Computed values

NbRu(101)/HfSiO4(100) interface, lattice match 4 | r2SCAN+rVV10 (remark: this method failed a lab check: work of separation) | work per unit area to separate the interface into two free surfaces: 1.22 J/m2
I41/a SrAu2O4(112) on P42/mnm TiO2(110) | r2SCAN+rVV10 with HSE06 band edges | valence-band offset (SrAu2O4 minus TiO2): 1.17 eV | conduction-band offset (SrAu2O4 minus TiO2): 0.919 eV
interface of AlxGa1−xSb (x = 0.1875) with InxAl1−xSb (x = 0.0625), coherently strained to (001)-oriented In0.0625Al0.9375Sb | HSE06 with spin–orbit coupling | conduction-band offset (In0.0625Al0.9375Sb minus Al0.1875Ga0.8125Sb): 0.481 eV | valence-band offset (Al0.1875Ga0.8125Sb minus In0.0625Al0.9375Sb): 0.388 eV | calculated energy gap of Al0.1875Ga0.8125Sb: 0.648 eV | calculated energy gap of In0.0625Al0.9375Sb: 1.52 eV
interface of Zn0.5Mg0.5S0.625Se0.375 with ZnxMg1−xSe (x = 0.875), coherently strained to (001)-oriented GaAs | HSE06 with spin–orbit coupling | conduction-band offset (Zn0.875Mg0.125Se minus Zn0.5Mg0.5S0.625Se0.375): -0.239 eV | valence-band offset (Zn0.5Mg0.5S0.625Se0.375 minus Zn0.875Mg0.125Se): -0.672 eV | calculated energy gap of Zn0.5Mg0.5S0.625Se0.375: 3.33 eV | calculated energy gap of Zn0.875Mg0.125Se: 2.42 eV
Sr2TiO4(001)/K2HgO2(001) interface | r2SCAN+rVV10 | work per unit area to separate the interface into two free surfaces: 0.965 J/m2 | shortest interatomic distance across the interface: 2.46 angstrom | potential step due to the interface dipole: 1.98 eV
F-43m CdTe(110) on F-43m AgI(110) | r2SCAN+rVV10 | work per unit area to separate the interface into two free surfaces: 0.555 J/m2 | shortest interatomic distance across the interface: 2.71 angstrom | potential step due to the interface dipole: -0.419 eV
Fm-3m SrO(100) on P4/nmm LaOCl(001) | r2SCAN+rVV10 with HSE06 band edges | valence-band offset (SrO minus LaOCl): 3.00 eV | conduction-band offset (SrO minus LaOCl): 2.17 eV
R-3c MgCO3(10-14) on P4/nmm BaHI(001) | r2SCAN+rVV10 with HSE06 band edges | valence-band offset (MgCO3 minus BaHI): -2.50 eV | conduction-band offset (MgCO3 minus BaHI): 1.16 eV